Q: What does PBEsol on HSE06 geometries give for the (N_O + Si_Hf) complex in ordered Hf₀.₅Zr₀.₅O₂ (Pc) (polar orthorhombic phase, Hf and Zr in alternate (001) planes, charge 0, spin 1/2, on the O site with 2 Hf and 1 Zr at a mean 2.11 Å, about C1 symmetry, nucleus: Zr with 6 O at 2.11 to 2.31 Å and 1 N at 2.32 Å, 2.32 Å from the atom with the most spin) (remark: this charge is never the stable one; the isotropic part is numerically unsure by about 3 MHz; the isotropic part lacks core polarization)?
A: The isotropic ⁹¹Zr hyperfine coupling a is 12.2 MHz.

Q: What does r²SCAN on HSE06 geometries give for N on O's site next to Nb on Zr's site in monoclinic ZrO2 (P21/c) (charge +1, spin 1/2, on the O site with 3 Zr at a mean 2.09 Å, about C1 symmetry, nucleus: Zr with 6 O at 2.06 to 2.25 Å and 1 N at 2.19 Å, 2.19 Å from the atom with the most spin) (remark: hardly checked against measurements for such a metal; this charge is never the stable one; the isotropic part is numerically unsure by about 3 MHz; the isotropic part lacks core polarization; in a test radical the isotropic part was over 25% off the all-electron value)?
A: The isotropic ⁹¹Zr hyperfine coupling a is 12.2 MHz.

Task: estimate the PBEsol on HSE06 geometries result for a F_O center in zircon (ZrSiO₄) (charge 0, spin 1/2, about Cs symmetry, nucleus: Zr with 8 O at 2.12 to 2.31 Å, 3.63 Å from the atom with the most spin) (remark: hardly checked against measurements for such a metal; this charge is never the stable one; much of the isotropic part may be the PAW potential's error; the isotropic part is numerically unsure by about 3 MHz; the orbital term is left out, and may be large; the isotropic part lacks core polarization).
Answer: isotropic ⁹¹Zr hyperfine coupling a -11.5 MHz